Simulation summary

Task: estimate the PBE+D3(BJ) result for HgClI in P-4m2.
Answer: elastic stiffness coefficient c33 14.20 GPa and elastic stiffness coefficient c44 0.64 GPa

Q: What does r²SCAN give for Ag3Zn3Sn2 in Pm (+1% biaxial strain in the (010) plane)?
A: The lattice parameter along the a axis is 5.737 angstrom, the lattice parameter b is 4.262 angstrom, the lattice parameter c is 6.230 angstrom, the calculated density is 8.255 g/cm^3 and the ⟨dNN⟩ is 2.742 angstrom.

Q: What does GGA-PBEsol give for Pb2SbVO6 in Amm2 (-1% uniaxial strain along [010])?
A: The electronic density of states near the Fermi level (within about 0.2 eV) is 0.285 states/eV per atom, the spin polarisation of the electronic states near the Fermi level is 83.13 %, the largest single-site spin moment (m_max) is 1.385 Bohr magnetons, the strain-induced change in total energy is 0.862 meV atom⁻¹ and the axial stress under uniaxial loading (tensile positive) is -1.971 GPa.

Q: What does GGA-PBEsol give for Mg4SSeTe2 in Amm2?
A: The electron effective mass m* is 0.21 m_e.

Q: What does MACE-MPA-0 (machine-learned potential) give for TaNbRu5Co in Immm?
A: The enthalpy of formation is -0.1 eV per atom.

Q: What does DFT-LDA give for LiPbBr3 in Pm-3m (remark: doubtful: it includes the strain energy of another functional's geometry)?
A: The enthalpy of formation is -1.0 eV per atom.

Task: estimate the GGA-PBE result for Al6Se7 in P2_1/m.
Answer: mean atomic volume 22 Å^3/atom

Task: estimate the PET-OMAD-S (machine-learned potential) result for Mg2PtPb in P63/mmc.
Answer: enthalpy of formation -0.4 eV per atom

Q: What does PET-OMat-S (machine-learned potential) give for HfVN2 in P-6m2?
A: The bulk modulus K is 209 GPa.

Q: What does MACE-MPA-0 (machine-learned potential) give for Al5InGa2Sb2As6 in Pm (+1% uniaxial strain along [010])?
A: The strain-induced change in total energy is 0.585 meV atom⁻¹ and the axial stress under uniaxial loading (tensile positive) is 0.728 GPa.

Task: estimate the r²SCAN result for TaAlN2 in P-3m1.
Answer: mean atomic volume 10 Å^3/atom

Task: estimate the r²SCAN result for LaCuGa2 in Cmmm (at 9 GPa).
Answer: lattice parameter along the a axis 4.153 angstrom, lattice parameter b 17.34 angstrom, lattice parameter c 4.140 angstrom, calculated density 7.618 g/cm^3, ⟨dNN⟩ 2.593 angstrom and average distance from the Cu site to its 6 nearest neighbors 2.474 angstrom